HSE06 gives O vacancy near the amorphous Y2O3/amorphous SiO2 interface (3.7 Å into the amorphous Y2O3 from interface 1, site bonded to 3 Y, E_F at the VBM of amorphous Y2O3, vs. O2 molecules) (remark: one site in one model; a lower structure may be missing; not checked against measurements) a defect formation energy in charge state +2 of -1.53 eV.